Calculated properties

Q: What does r²SCANh give for RbLiHfO3 [No. 63]?
A: The calculated smallest valence-to-conduction band separation at the same k-point is 5.84 eV, the crystal density is 6.26 g/cm^3 and the formation energy ΔEcp relative to the most competing phases is 15 meV atom⁻¹.

Task: estimate the r²SCAN+U result for CuCoO3 [P1].
Answer: calculated smallest valence-to-conduction band separation at the same k-point 0.93 eV

Q: What does HSE06 hybrid DFT give for rhombohedral GdOF?
A: The calculated smallest valence-to-conduction band separation at the same k-point is 6.37 eV and the crystal density is 7.67 g/cm^3.
Measurements on GdOF (phase not stated) find a density of 7.67 g/cm³.

Q: What does HSE06 hybrid DFT give for GeClF3 [No. 36]?
A: The calculated smallest valence-to-conduction band separation at the same k-point is 6.47 eV.

Task: estimate the DFT (PBE) result for Ho4B2O9 [No. 1] (remark: 4f levels left out).
Answer: calculated smallest valence-to-conduction band separation at the same k-point 4.72 eV

Task: estimate the DFT (PBE) result for LiF3 [R-3m].
Answer: calculated smallest valence-to-conduction band separation at the same k-point 2.08 eV

Task: estimate the HSE06 hybrid DFT result for RbF3 [No. 166].
Answer: calculated smallest valence-to-conduction band separation at the same k-point 4.28 eV

Task: estimate the r2SCAN meta-GGA result for TlSr2YCu2O7 [No. 123].
Answer: calculated smallest valence-to-conduction band separation at the same k-point 1.05 eV